Calculated properties

1. Co (Fm-3m), solute Al on the (111) surface, unreconstructed, with the B step (close-packed, with a triangular microfacet), on the vicinal (332) surface with terraces 11.3 Å wide, one Al per 7.3 Å of step, with Al as an adatom on the terrace, in an fcc hollow: RPBE on rescaled PBEsol geometries μ(Al) 0.0 μB